[TPSSh] Al2AsSb (R3m), +2% uniaxial strain along [0001]: calculated smallest direct gap = 1.127 eV